Relaxed structures from a DFT study of Ta on Ga's site in Ga3AlAs4 (P-43m)

They can include metastable forms and reference structures, such as a clean host or a free molecule. Learned potentials proposed many of the starting structures, and made any amorphous part.

A periodic cell (Al6As24Ga17Ta, charge -1, net moment 3 μB), relaxed in DD-RSH-CAM:
48
Lattice="-5.6712 -5.6712 5.6712 -5.6712 5.6712 5.6712 -5.6712 0 -11.3425" pbc="T T T"
As -7.073 -1.405 -9.929
As -7.176 1.339 -6.992
Ga -8.464 -2.845 -5.702
Al -11.337 -0.004 -5.662
Al -5.673 -0.025 -5.646
Ga -8.533 2.839 -5.65
As -9.852 -4.288 -4.329
As -7.084 -1.434 -4.241
As -9.93 1.405 -4.237
Ta -11.36 -2.941 -2.811
Ga -8.491 -0.002 -2.82
Ga -2.828 -0.002 -2.84
Ga -11.331 2.828 -2.841
As -9.905 -1.404 -1.414
As -4.252 -1.412 -1.408
As -12.728 1.402 -1.447
As -7.059 1.44 -1.426
As -9.922 4.269 -1.423
Ga -8.491 -2.819 -0.004
Al -11.321 -0.006 -0.022
Al -5.664 0.017 -0.006
Ga -8.502 2.84 -0.012
As -9.909 -4.262 1.402
As -12.724 -1.433 1.392
As -7.075 -1.397 1.417
As -9.932 1.428 1.412
As -4.243 1.407 1.407
As -7.073 4.262 1.398
Ga -11.31 -2.831 2.823
Ga -5.682 -2.837 2.838
Ga -14.148 -0.022 2.806
Ga -8.494 0.031 2.83
Ga -2.861 -0.037 2.848
Ga -11.339 2.832 2.849
Ga -5.659 2.838 2.813
As -9.916 -1.393 4.243
As -7.058 1.43 4.249
As -7.089 -4.262 4.26
As -4.274 -1.444 4.274
As -12.753 1.404 4.258
Ga -8.505 -2.816 5.664
Al -11.332 0.014 5.667
Ga -8.492 2.839 5.67
As -7.077 -1.405 7.064
As -9.93 1.433 7.085
Ga -8.496 -0.007 8.477
As -9.918 -1.423 9.906
Al -11.321 -0.011 11.322
